First-principles data

RhTeS₂(112̄0) slab in R3̄m, film thickness 8.8 Å | r2SCAN+D3(BJ)-ATM+SOC | work function 4.90 eV